Calculated properties

Calculations on BaSr2O3 [Immm] with r2SCAN+rVV10 yield a heat of formation of -2.95 eV per atom. Calculations on InGaAl2P2Sb2 [P2] (+2.4% biaxial strain in the (001) plane) with DFT (PBEsol) yield an average volume per atom of 26.2 Å³/atom. Calculations on WCo3Al2 [P4/mmm] (-1.5% biaxial strain in the (001) plane) with DFT (PBEsol) yield an electronic density of states near the Fermi level (within about 0.2 eV) of 0.464 states/eV per atom, an energy difference ΔE with respect to the unstrained lattice of 6.586 meV/atom and an average in-plane stress (tensile positive) of -5.989 GPa. With r2SCAN+SOC, we obtain for B-tantalum pentoxide (-1% biaxial strain in the (001) plane) an energy difference ΔE with respect to the unstrained lattice of 2.225 meV/atom and an average in-plane stress (tensile positive) of -3.007 GPa.